Simulation summary

r2SCAN+rVV10 run on hexagonal RbMo₃Te₃ (space group P6₃/m, #176) finished: average atomic basin volume of rubidium from Bader analysis = 27.6 Å^3, average atomic basin volume of molybdenum from Bader analysis = 15.3 Å^3, average atomic basin volume of tellurium from Bader analysis = 39.8 Å^3
r²SCAN run on rhombohedral Sr₃Pd₇Au₂ (space group R-3m, #166) finished: Drude plasma frequency = 2.84 eV, vF,rms = 3.81 ×10⁵ m/s, resistivity–mean free path product (ρλ) = 25.2 ×10⁻¹⁶ Ω m², plasma frequency along the direction where it is lowest = 2.70 eV, maximum plasma frequency = 2.91 eV, resistivity–mean free path product along the best axis = 23.6 ×10⁻¹⁶ Ω m²